Computed values

formula & space group & system & theory & remark & result \\
\hline
CH$_2$CH(CH$_2$)N(ads) → CH$_2$CHCH$_2$(ads) + N(ads) on Al-terminated NiAl(100) & - & - & harmonic transition-state theory on RPBE//rev-vdW-DF2 & - & log₁₀ of the forward rate constant k$_f$ (s⁻¹) at 200 °C 2.0; log₁₀ of the forward rate constant k$_f$ (s⁻¹) at 300 °C 4.1; log₁₀ of the forward rate constant k$_f$ (s⁻¹) at 400 °C 5.5; log10 of the backward rate constant in site⁻¹ s⁻¹ at 300 °C and unit coverages 0.3 \\
2H-MoSe$_2$ & P6$_3$/mmc & Ce-for-Mo substitution (Ce$_{Mo}$) & r²SCAN+rVV10 with HSE06 band edges & a further charge may be stable; not checked against measurements & maximum stable charge state 0.00 e; lowest stable net charge -2 e \\
amorphous InGaZnO4 with 6.9 OH per nm² & - & band of the Si-H stretch of SiH3 bonded to O (the 2nd highest in wavenumber of 3 such; one mode per cell) at the reacting site before the step O-H* + O-SiH3* → (O)2SiH2* + H2 (earlier: SiH3(NiPr2) binds at O-H and loses NiPr2 as HNiPr2), 1.2 nm² cell & r²SCAN+rVV10 & such values missed their lab check in r2SCAN+rVV10; one small patch, and a learned potential made the glass & harmonic vibrational frequency 2166 1/cm; Morse-corrected vibrational frequency 2090 1/cm; harmonic frequency with H replaced by D 1555 1/cm \\
a shorted capacitor of wurtzite Al0.67Sc0.33N (0001) between Mo(110) electrodes & - & 8 cation planes thick, ordered alloy with zigzag chains of the rarer cation, bcc Mo strained to fit the film, single domain, with Si in place of all the outermost cations at its top interface, polarized away from the top interface, at the interface that the polarization points toward & r²SCAN+rVV10 & not checked against measurements; an interface reacted & distance along the interface normal from the film's last cations to the 1st electrode layer 2.59 Å; buckling Δz of the first electrode plane 0.43 Å; QTAIM charge per unit area on the closer half of the electrode -3.22 e/nm²; average Bader charge of the film's outermost N atoms -2.21 e; Δz$_{max}$ of the film's N beyond its outermost cations -0.32 Å \\
Si(100)-(2×1) with one NH$_2$ and one H on each dimer, all NH$_2$ on the same side of the dimer row & - & recoil ejection of H from the surface, primary knock-on atom H, 0.89 Å deeper than the outermost atom, 1 H–Si bond to the slab, directed along the normal toward vacuum, 1.18 nm² cell, 0 K & r²SCAN molecular dynamics & not checked against measurements & residual outward E$_k$ of escaped H (est., E$_{recoil}$ = 3.684 eV) 0.09 eV; residual outward E$_k$ of escaped H (est., E$_{recoil}$ = 5.189 eV) 1.64 eV \\
amorphous In-Ga-Zn oxide (In:Ga:Zn = 2:3:1) & - & In atom (bonded to 6 O; 3.70 Å from the defect) at an O vacancy holding two H (charge +2; as one H on metal and a hydroxyl; the missing O was bonded to 1 In and 2 Ga; nearest metals Ga at 1.9 Å, In at 2.1 Å, Ga at 2.5 Å, In at 3.1 Å and Ga at 3.5 Å) & LAK on r²SCAN geometries & such values missed their lab check, which had only other elements; a learned potential made the glass & C_Q(¹¹⁵In) 238 MHz \\
uncovered (110) face of molybdenum & - & band of the C-H stretch of CH3 bonded to N (the higher in wavenumber of 2 such; 2 modes per cell) at the reacting site before the step NMe2* + H* → HNMe2 (earlier: HNMe2 dissociates at a bond to H), 1.1 nm² supercell & r²SCAN+rVV10 & such values missed their lab check in r2SCAN+rVV10 & lowest harmonic frequency in the band 2977 1/cm; ν̃_harm of the band's highest-wavenumber component 2982 1/cm \\
reaction Ti(CH3)2Cp2* → Ti(CH3)2(Cp)* + (Cp)* on Si-terminated TiSi(210) (axes b < c < a) & - & - & optB88-vdW//rev-vdW-DF2 & the same calculation in rev-vdW-DF2 missed its lab check; DFT didn't follow the whole path; the saddle is mainly another motion than the bond's breaking & activation energy (E$_a$) relative to the adsorbed reactant state 1.31 eV; E$_{TS}$ − E(gas-phase reactant) 0.13 eV \\
α-GaN & - & Mn-F pair (Mn$_{Ga}$–F$_{N}$), charge -1, spin 5/2, about C1 symmetry, nucleus: Ga with 4 N at 1.91 to 1.97 Å, 3.15 Å from the atom with the most spin & DD-PBE0 on HSE06 geometries & - & nuclear quadrupole coupling constant (NQCC) of gallium-69 -10.3 MHz; local spin population from Voronoi analysis 0.011 electrons \\
a-Ga-Zn-O (cation ratio Ga:Zn = 5:1) & - & O atom (bonded to 3 Ga; 3.49 Å from the defect) at interstitial H (charge -1; as a hydroxyl; nearest metals Ga at 2.3 Å, Ga at 2.4 Å, Ga at 2.6 Å, Zn at 2.7 Å and Ga at 3.1 Å) & LAK on r²SCAN geometries & such values missed their lab check; a learned potential made the glass; metals trap two of the electrons & electric quadrupole coupling constant C_Q of the O-17 nucleus 4.74 MHz \\
SiCl$_4$(a) → SiCl$_3$(a) + Cl(a) on Si-terminated Mo$_3$Si(110) predosed to a coverage of 16.3 O atoms/nm² & - & 1.35 nm² surface supercell & harmonic transition-state theory on rev-vdW-DF2 & this method missed its lab check on clean surfaces' barriers; the barrier may be too high, as the path starts above the reactants' lowest state; the surface itself rearranges; counts from the reactant's rearranged layer; the top may be too high, as its layer is in a higher form than the reactant's; the search may have missed a lower arrangement of the layer; may include a further rebuilding of the surface; the barrier may be too low, as DFT didn't follow the whole path; a lower path may have been missed; may be too fast, as any rise to the separated fragments isn't counted & decadic logarithm of the reactive sticking coefficient at 300 °C in the absence of blocking by the layer -13.1 \\
hydroxylated wurtzite ZnO(0001), with 5.6 bridging OH per nm² & - & surface O atom (bonded to H and Zn, and to Si of the adsorbate; donating an H bond to O; 0.6 Å above the adsorbate-free surface's top heavy atom) beside intact adsorbed SiHCl3, coverage 0.92 per nm² & r²SCAN+rVV10 & the slab has an unscreened polarization field; at best metastable, as a reacted form is lower; a bond of the surface opens & r(O-H) 1.01 Å; r(O-Zn) 2.05 Å; O–Si(ads) bond length 1.71 Å; donated H-bond length (H···O) 1.59 Å \\
reaction Cu(hfac)(cod)* → Cu(cyclo[CCH2CH2CHCHCH2CH2CH])(hfac)* + H* on Al/Cu-terminated θ-CuAl2(101) & - & cod: 1,5-cyclooctadiene, hfac: hexafluoroacetylacetonate & harmonic transition-state theory on RPBE//rev-vdW-DF2 & the surface itself rearranges; it probably has a faster way to split & log₁₀ of the forward rate constant k$_f$ (s⁻¹) at 200 °C -1.5; log₁₀ of the forward rate constant k$_f$ (s⁻¹) at 300 °C 1.1; log₁₀ of the forward rate constant k$_f$ (s⁻¹) at 400 °C 2.9; log10 of the backward rate constant in site⁻¹ s⁻¹ at 300 °C and unit coverages 5.3; reactive sticking coefficient at 300 °C (log10) -16.0 \\
breaking of the Si-C bond by H2O attack on Si(OH)$_3$-CH$_3$ (a molecular model of low-k organosilicate) in aqueous media & - & in neat water with 2 additional explicit waters, direct route without adduct formation & ωB97M-V/C-PCM//B3LYP-D4 & this method missed its lab check & Gibbs free energy barrier at 25 °C (largest rise from the reactants or any preceding minimum) 222.8 kJ/mol; log10(k$_{Eyring}$/s⁻¹) per bond at 25 °C in pure water -26.2 \\
ordered Mg$_{0.75}$Cd$_{0.25}$Te & P$\bar{4}$3m & Na-for-Cd substitution (Na$_{Cd}$), atomically ordered alloy & DFT-HSE06 & a lower state may be missing; a charge may not be stable; a further charge may be stable; not checked against measurements & maximum stable charge state 1 e \\
ZB GaAs & - & Ir-for-Ga substitution (Ir$_{Ga}$), charge state +1, 1 unpaired electron & DFT-PBEsol & rough, as its electronic state depends on the k-points & d_Ir–As (4 nearest As) 2.37 Å; Ir–As stretching force constant for the 4 nearest As neighbors 9.6 eV/Å² \\